rhombohedral Ni9O8F2 (R-3m) | r2SCAN+U (remark: the magnetic order is undecided) | net moment 0.1 μB/atom
orthorhombic BiF3 (Pnma) | r2SCAN meta-GGA | net moment 0.0 μB/atom
RhSn2 (Fm-3m) | r2SCAN meta-GGA | net moment 0.0 μB/atom
Hf6CuGa2 (P-62m) | r2SCAN meta-GGA | net moment 0.0 μB/atom
tetragonal AlLiGe2P4 (I-4) | r2SCAN+rVV10 | net moment 0.0 μB/atom
orthorhombic CdRb2O2 (Ibam) | r2SCAN meta-GGA | net moment 0.0 μB/atom
Mg3Fe9Cr4O24 (R3) | r2SCAN meta-GGA | net moment 0.2 μB/atom
zavaritskite (BiOF) (P4/nmm) | r2SCAN meta-GGA | net moment 0.0 μB/atom
tetragonal VKCs2F6 (I4/mmm) | DFT (PBE) | net moment 0.2 μB/atom
rhombohedral U3BaCs4O12 (R-3m) | r2SCAN meta-GGA | net moment 0.0 μB/atom
hexagonal Cu3Ni3Mn4Ge2 (P-6m2) | r2SCAN meta-GGA | net moment 0.0 μB/atom
cubic CoBaRbH6 (F-43m) | r2SCAN meta-GGA | net moment 0.0 μB/atom
Ra4SnSe2 (I41/amd) | r2SCAN meta-GGA | net moment 0.0 μB/atom
hexagonal Mn6LuGe4Si2 (P6/mmm) | DFT (PBEsol) | net moment 0.8 μB/atom
AgTiF6 (C2) | r2SCAN+U (remark: the magnetic order is undecided) | net moment 0.1 μB/atom
monoclinic CrRbCl3 (C2/c) | DFT (PBE) | net moment 0.0 μB/atom